DFT results

According to r2SCAN, BaRu6O12 (P4/n) (at 300 K) has a frequency below which heat is carried (50%) of 57 cm-1 and a frequency below which heat is carried (90%) of 217 cm-1.

According to r2SCAN, Mg2HfO4 (C2/m) (at 600 K) has a frequency below which heat is carried (50%) of 59 cm-1 and a frequency below which heat is carried (90%) of 326 cm-1.